First-principles data

When the Ca₂SnTe₃ (11-20) surface (#164) (4.5 Å thick) is calculated with DFT-HSE06, the surface energy is 0.33 J/m².

We ran DFT-PBEsol on the MgHgZnS₃ (010) surface (#44) (8.0 Å thick) and found that its surface energy is 0.43 J/m².

When the YTaN₂O (110) surface (#26) (9.0 Å thick) is calculated with DFT-r2SCAN, the surface energy is 2.11 J/m².

When the (100) surface of Pt2AuAg8 (C2/m) (14.0 Å film) is calculated with DFT-r2SCAN, the surface energy is 1.57 J/m².